Simulation summary

At the PBEsol ΔSCF on r2SCAN+rVV10 geometries level, a surface O atom (bonded to 4 Al; level with the adsorbate-free surface's top heavy atom) beside reacted WCl6 (split into Cl5OW (with O from the slab, on Al) and Cl (on Al)) on bare α-Al2O3(0001) (coverage 0.73 per nm²) (remark: its lab check passed, but had no case like this; other products may be lower) shows an E<sub>B</sub>(O 1s) (adsorbate-free surface E<sub>vac</sub> = 0, calibrated to one experimental line) of 536.69 eV and an O 1s CLS relative to the substrate component of 1.22 eV.
At the r2SCAN ΔSCF on r2SCAN+rVV10 geometries level, a surface O atom (bonded to 3 La, and to B of the adsorbate; 0.1 Å above the adsorbate-free surface's top heavy atom) beside reacted B2H6 (rearranged) on adsorbate-free hexagonal La<sub>2</sub>O<sub>3</sub>(0001) (at a coverage of 0.83/nm²) (remark: its lab check passed, but had no case like this; other products may be lower; a little less sure, as it converged slowly) shows an E<sub>B</sub>(O 1s) (adsorbate-free surface E<sub>vac</sub> = 0, calibrated to one experimental line) of 534.91 eV.
According to r2SCAN ΔSCF on r2SCAN+rVV10 geometries, a surface O atom (bonded to 2 Zr, and to Zr of the adsorbate; 0.3 Å below the adsorbate-free surface's top heavy atom; one of 2 alike) beside the adsorbed product of the step O-H* + (O)2Zr(C5H5)(NMe2)* → (O)3Zr(C5H5)* + HNMe2 (earlier: ZrCp(NMe2)3 binds at O-H and loses NMe2 as HNMe2, then the grafted group loses NMe2 as HNMe2 to another O-H) on (-111)-oriented monoclinic ZrO<sub>2</sub> after surface hydroxylation (4.5 × 10¹⁴ OH/cm² in bridging sites) (at a coverage of 0.75/nm²) (remark: its lab check passed, but had no case like this; the product may have lower forms) has an E<sub>B</sub>(O 1s) (adsorbate-free surface E<sub>vac</sub> = 0, calibrated to one experimental line) of 534.83 eV, an O 1s CLS relative to the substrate component of 0.17 eV, an initial-state contribution to the substrate-referenced oxygen 1s binding-energy shift of 0.17 eV and an O 1s final-state shift vs. the substrate line of 0.00 eV.
At the PBEsol ΔSCF on r2SCAN+rVV10 geometries level, an O atom (bonded to Mo) of intact adsorbed MoO2Cl2 on clean wurtzite ZnO(10-10) (at a coverage of 0.75/nm²) (remark: its lab check passed, but had no case like this; partly dissociated, with a bond stretched by over 18%; at best metastable, as a reacted form is lower; less sure, as electrons probably drifted into a level that the hole pulls down) shows an E<sub>B</sub>(O 1s) (adsorbate-free surface E<sub>vac</sub> = 0, calibrated to one experimental line) of 536.49 eV and an O 1s CLS relative to the substrate component of 0.88 eV.
At the PBEsol ΔSCF on r2SCAN+rVV10 geometries level, an O atom (bonded to S, and to Hf of the surface) of intact adsorbed SO2 on am-HfO<sub>2</sub> with a surface OH concentration of 6.7 per nm² (at a coverage of 0.84/nm²) (remark: its lab check passed, but had no case like this; one small patch, and a learned potential made the glass) shows an E<sub>B</sub>(O 1s) (adsorbate-free surface E<sub>vac</sub> = 0, calibrated to one experimental line) of 535.73 eV and an O 1s CLS relative to the substrate component of 1.22 eV.
According to HSE06 ΔSCF on r2SCAN+rVV10 geometries, a surface O atom (bonded to H and Si, and to Hf of the adsorbate; level with the adsorbate-free surface's top heavy atom) beside the adsorbed product of the step O-HfCl3* + AcOH → O-HfCl2(OAc)* + HCl (earlier: HfCl4 binds at O-H and loses Cl as HCl) on OH-terminated α-cristobalite SiO<sub>2</sub>(101) bearing 4.9 single Si–OH groups per square nanometer (at a coverage of 0.61/nm²) (remark: its lab check passed, but had no case like this; the product may have lower forms) has an E<sub>B</sub>(O 1s) (adsorbate-free surface E<sub>vac</sub> = 0, calibrated to one experimental line) of 539.53 eV and an O 1s CLS relative to the substrate component of 1.58 eV.
According to PBEsol ΔSCF on r2SCAN+rVV10 geometries, an O atom (in C4H10AlO; bonded to C and Al) of reacted AlMe2(OiPr) (split into C4H10AlClO (with Cl from the slab, with no bond to the surface) and CH3 (on Si)) on Si(111), with one Cl on each top Si atom (coverage 0.87 per nm²) (remark: its lab check passed, but had no case like this; other products may be lower) has an E<sub>B</sub>(O 1s) (adsorbate-free surface E<sub>vac</sub> = 0, calibrated to one experimental line) of 536.41 eV.
According to r2SCAN ΔSCF on r2SCAN+rVV10 geometries, an O atom (in CHO2; bonded to C; accepting an H bond from O) of reacted HCOOH (split into CHO2 (on Ga) and H (on O)) on hydroxylated β-Ga<sub>2</sub>O<sub>3</sub>(010) surface with 5.8 terminal and 5.8 bridging OH groups per nm² (at a coverage of 0.73/nm²) (remark: its lab check passed, but had no case like this; other products may be lower) has an E<sub>B</sub>(O 1s) (adsorbate-free surface E<sub>vac</sub> = 0, calibrated to one experimental line) of 537.15 eV, an O 1s CLS relative to the substrate component of 1.41 eV, an initial-state contribution to the substrate-referenced oxygen 1s binding-energy shift of 0.33 eV and an O 1s final-state shift vs. the substrate line of 1.08 eV.
According to RPBE ΔSCF on r2SCAN+rVV10 geometries, an O atom (bonded to N, and to Al of the surface) of intact adsorbed N2O on pristine Al(111) (at a coverage of 0.91/nm²) (remark: its lab check passed, but had no case like this; at best metastable, as a reacted form is lower) has an O 1s core-level binding energy relative to E<sub>F</sub> (calibrated against one experimental peak) of 531.13 eV.
At the PBEsol ΔSCF on r2SCAN+rVV10 geometries level, a surface O atom (bonded to Ga and 2 In; 3.2 Å below the adsorbate-free surface's top heavy atom) beside the adsorbed product of the step O-H* + O-ZnEt* → (O)2Zn* + C2H6 (earlier: ZnEt2 binds at O-H and loses Et as C2H6) on am-InGaZnO<sub>4</sub> with a surface OH concentration of 6.9 per nm² (at a coverage of 0.86/nm²) (remark: its lab check passed, but had no case like this; one small patch, and a learned potential made the glass; the surface is metastable, as it has a lower form; the product may have lower forms) shows an E<sub>B</sub>(O 1s) (adsorbate-free surface E<sub>vac</sub> = 0, calibrated to one experimental line) of 534.42 eV and an O 1s CLS relative to the substrate component of -0.23 eV.
At the PBEsol ΔSCF on r2SCAN geometries level, an O atom (bonded to 1 Si at 1.60 Å and 1 Ti at 1.85 Å with an angle of 140°; bonded to the added Ti; 3.4 Å into the amorphous SiO2 from the electrode's outer plane) at Ti on Si's site (2.6 Å into the amorphous SiO2 from the electrode's outer plane) in a stack of Ru(0001)/amorphous SiO<sub>2</sub>/Ru(0001) with an excess of 1.1 O atoms nm⁻² (remark: atoms' shifts narrowly missed their lab check; one small model of the interface; the oxide's binding energies are probably too high) shows a Fermi-level-referenced O 1s binding energy (calibrated with one measured line) of 530.84 eV.